Calculated properties

MgCdHgZnSe$_{4}$ (#6) was studied in DFT-HSE06 (remark: without LO-TO splitting), where its highest optical phonon frequency at Γ equals 281 cm-1.
SrMgZrPt2 (I-4m2) was studied in DFT-PBEsol (remark: without LO-TO splitting), where its highest optical phonon frequency at Γ equals 299 cm-1.
MgCdZn2S4 (P-42m) (-2% biaxial strain in the (001) plane) was studied in DFT-PBEsol (remark: without LO-TO splitting), where its highest optical phonon frequency at Γ equals 368 cm-1.
Within DFT-r2SCAN, SrPd$_{2}$Al$_{3}$ (#191) (remark: without LO-TO splitting) is found to have a highest optical phonon frequency at Γ of 375 cm-1.
NbCo$_{5}$ (#216) (at p = 6 GPa) was studied in DFT-PBEsol (remark: without LO-TO splitting), where its highest optical phonon frequency at Γ equals 441 cm-1.
ZrCuPdAu (#47) was studied in MACE-MPA-0 (machine-learned potential) (remark: doubtful: it relaxed to a cell whose proportions differ from the given one's by over 8%; without LO-TO splitting), where its highest optical phonon frequency at Γ equals 163 cm-1.
Within DFT-HSE06, CaZrCl6 (Fm-3m) (remark: without LO-TO splitting) is found to have a highest optical phonon frequency at Γ of 354 cm-1.
Within DFT-r2SCAN, Ba$_{3}$B$_{2}$Ti$_{3}$O$_{12}$ (#189) (remark: without LO-TO splitting) is found to have a highest optical phonon frequency at Γ of 1327 cm-1.